DFT results

Crystal, Space group, Functional, Bulk elastic modulus [GPa], experiment
orthorhombic CuYBaSe3, "Cmcm, orthorhombic", r2SCAN+rVV10, 53, -
tetragonal Ta5Sb4, "I4/m, tetragonal", r²SCAN, 112, -
tetragonal CeB4, "P4/mbm, tetragonal", PBE, 182, -
tetragonal Fe2HfGe2, "I4/mmm, tetragonal", r²SCAN, 147, -
LaMg2Ni7B2, R-3m, r²SCAN, 129, -
TiMoN2, R-3m, PBE, 307, -
orthorhombic perovskite CrCaO3, -, PBE, 181, "bulk modulus = 189 GPa (perovskite, 298 K, high-pressure x-ray diffraction)"
tetragonal Nb3TaTi2, "P4mm, tetragonal", PBE, 145, -
triclinic Ag3TlTe2, "P-1, triclinic", r2SCAN+rVV10, 37, -
cubic CrScF6, "Fm-3m, cubic", r²SCAN, 110, -
tetragonal Li6Si2O7, "P-421m, tetragonal", r2SCAN+rVV10, 90, -
cubic Mn4C, "Pm-3m, cubic", r²SCAN, 102, -